First-principles data

Within r²SCAN+U, trigonal CsNaNpI6 (P-31c, trigonal) is found to have a ΔEf of -1.36 eV/atom. Within r²SCAN+rVV10, monoclinic C11H19NO5 (P21, monoclinic) is found to have a ΔEf of -0.40 eV/atom. tetragonal Ba3Sb2O7 (I4/mmm, tetragonal) was studied in DFT-r2SCAN, where its ΔEf equals -2.29 eV/atom. orthorhombic TiFeB3 (Cmcm, orthorhombic) was studied in DFT-r2SCAN, where its ΔEf equals -0.73 eV/atom. Within r²SCAN+U, MnCrGeF6 (Cc) is found to have a ΔEf of -2.56 eV/atom. Within DFT-r2SCAN, monoclinic YbPuGe2O7 (C2, monoclinic) is found to have a ΔEf of -2.64 eV/atom. Within DFT-r2SCAN, tetragonal FeNiPdPt (I-4m2, tetragonal) is found to have a ΔEf of -0.20 eV/atom. Within r²SCAN+rVV10, monoclinic La4Te2SeS (P2/m, monoclinic) is found to have a ΔEf of -2.10 eV/atom. monoclinic BaFe4Ti2O11 (C2/c, monoclinic) was studied in r²SCAN+U, where its ΔEf equals -2.42 eV/atom. Within DFT-r2SCAN, orthorhombic LiRh3 (Imm2, orthorhombic) is found to have a ΔEf of -0.14 eV/atom. Within DFT-r2SCAN, monoclinic Ca4Au5Si2 (P2/m, monoclinic) is found to have a ΔEf of -0.69 eV/atom. monoclinic Tb2Rh3Si5 (C2/c, monoclinic) was studied in DFT-r2SCAN, where its ΔEf equals -1.04 eV/atom.